crystal & case & method & remark & result \\
\hline
polar orthorhombic ZrO$_{2}$ (space group 29) with a cation-site Sn fraction of 6.25% & (001) epitaxial film, +2% biaxial strain, alloy modeled by one Zr$_{30}$Sn$_{2}$O$_{64}$ SQS, polarization reversal of 32 formula units along the lowest path found without constraints & DFT-r2SCAN & not checked against measurements; the path passes a structure below both polar states; its saddle is one of uniform reversal & barrier height for polarization switching 6.2 meV per formula unit \\
polar orthorhombic (Pca21) HfO2 with Y on 6.25% of the cation sites and compensating vacancies on 1.56% of the O sites & (001) film at -1% biaxial strain, one quasi-random Hf30Y2O63 cell, lowest unconstrained path found for polarization reversal in 32 formula units & DFT-PBEsol & not checked against measurements; the path passes a structure below both polar states & barrier height for polarization switching 30.2 meV per formula unit \\
vacancy-compensated Ga-doped Pca2₁ Hf$_{0.75}$Zr$_{0.25}$O$_{2}$, Ga on 6.25% of cation sites and vacancies on 1.56% of O sites & cell relaxed to zero stress, single Hf$_{23}$Zr$_{7}$Ga$_{2}$O$_{63}$ SQS, lowest-energy polarization inversion path found with no imposed uniformity, 32 f.u. & r²SCAN+rVV10 & not checked against measurements; the saddle is unconfirmed & barrier height for polarization switching 30.5 meV per formula unit \\
magnesium- and vanadium-codoped wurtzite AlN, with 25% and 12.5% of cation sites occupied, respectively & cell relaxed to zero stress, single Al$_{30}$Mg$_{12}$V$_{6}$N$_{48}$ SQS, lowest-energy polarization inversion path found with no imposed uniformity, 48 f.u. & r²SCAN+rVV10 & not checked against measurements & barrier height for polarization switching 67.6 meV per formula unit \\
polar orthorhombic (Pca21) HfO2 with Ca on 6.25% of the cation sites and compensating vacancies on 3.12% of the O sites & (001) film at 0% biaxial strain, one quasi-random Hf30Ca2O62 cell, uniform polarization reversal through the tetragonal structure & r²SCAN+rVV10 & not checked against measurements; the tetragonal structure is distorted & barrier height for polarization switching 60.6 meV per formula unit; energy offset of the reversed-polarization state from the starting state, without dopant migration 42.5 meV per formula unit; ½ΔP on switching, c-axis component 44.5 μC/cm² \\
polar orthorhombic (Pca21) Hf0.5Zr0.5O2 with Se on 1.56% of the anion sites & stress-free, one quasi-random Hf16Zr16O63Se cell, uniform polarization reversal through the tetragonal structure & HSE06 on r²SCAN+rVV10 geometries & not checked against measurements; the tetragonal structure is distorted & barrier height for polarization switching 65.9 meV per formula unit \\
vacancy-compensated Sc-doped Pca2₁ HfO$_{2}$, Sc on 6.25% of cation sites and vacancies on 1.56% of O sites & (111) epitaxial film, +1% biaxial strain, alloy modeled by one Hf$_{30}$Sc$_{2}$O$_{63}$ SQS, polarization reversal of 32 formula units along the lowest path found without constraints & HSE06 on r²SCAN+rVV10 geometries & not checked against measurements & barrier height for polarization switching 46.1 meV per formula unit \\
polar orthorhombic (Pca21) HfO2 with Nd on 6.25% of the cation sites and compensating vacancies on 1.56% of the O sites & (111) film at +2% biaxial strain, one quasi-random Hf30Nd2O63 cell, uniform polarization reversal with oxygen crossing the cation planes, through Pbcm & DFT (LDA) & not checked against measurements & barrier height for polarization switching 162.8 meV per formula unit; energy offset of the reversed-polarization state from the starting state, without dopant migration -1.6 meV per formula unit; ½ΔP on switching, c-axis component 69.3 μC/cm² \\
gallium- and lutetium-codoped wurtzite AlN, with 4.17% and 4.17% of cation sites occupied, respectively & zero stress, single Al$_{44}$Ga$_{2}$Lu$_{2}$N$_{48}$ SQS, homogeneous polarization switching via the nonpolar h-BN-like phase & DFT-PBEsol & not checked against measurements & barrier height for polarization switching 196.5 meV per formula unit; energy offset of the reversed-polarization state from the starting state, without dopant migration 0.8 meV per formula unit; ½ΔP on switching, c-axis component 130.9 μC/cm² \\
vacancy-compensated Al-doped Pca2₁ Hf$_{0.75}$Zr$_{0.25}$O$_{2}$, Al on 6.25% of cation sites and vacancies on 1.56% of O sites & zero pressure, single Hf$_{23}$Zr$_{7}$Al$_{2}$O$_{63}$ SQS realization, uniform (no nucleation or domain walls) switching through the tetragonal phase & DFT-PBEsol & not checked against measurements; the tetragonal structure is distorted & barrier height for polarization switching 51.3 meV per formula unit; energy offset of the reversed-polarization state from the starting state, without dopant migration 33.3 meV per formula unit; ½ΔP on switching, c-axis component 45.0 μC/cm² \\
wurtzite Al$_{0.75}$Sc$_{0.25}$N with 2.08% Ca on the cation sublattice and 2.08% O on the anion sublattice & zero stress, single Al$_{35}$Sc$_{12}$CaN$_{47}$O SQS, homogeneous polarization switching via the nonpolar h-BN-like phase & DFT-r2SCAN & not checked against measurements & barrier height for polarization switching 136.7 meV per formula unit; energy offset of the reversed-polarization state from the starting state, without dopant migration 12.2 meV per formula unit; ½ΔP on switching, c-axis component 115.5 μC/cm² \\
vacancy-compensated Tm-doped Pca2₁ Hf$_{0.5}$Zr$_{0.5}$O$_{2}$, Tm on 6.25% of cation sites and vacancies on 1.56% of O sites & cell relaxed to zero stress, single Hf$_{15}$Zr$_{15}$Tm$_{2}$O$_{63}$ SQS, lowest-energy polarization inversion path found with no imposed uniformity, 32 f.u. & DFT (LDA) & not checked against measurements & barrier height for polarization switching 33.9 meV per formula unit \\